TM run on Ag1 Au2 Cd2 Mg1 Y3 (No. 38), Amm2 ordering, 33% unlike pairs (remark: doubtful: it includes the strain energy of another functional's geometry) finished: ΔE relative to the Amm2 ordered structure (67% unlike pairs) = 4.503 meV atom⁻¹
PET-OMat-S (machine-learned potential) run on Ge1 Ni3 Pd1 Ru2 Si2 (No. 38), Amm2 ordering, 33% unlike pairs finished: ΔE relative to the Amm2 ordered structure (67% unlike pairs) = -10.89 meV atom⁻¹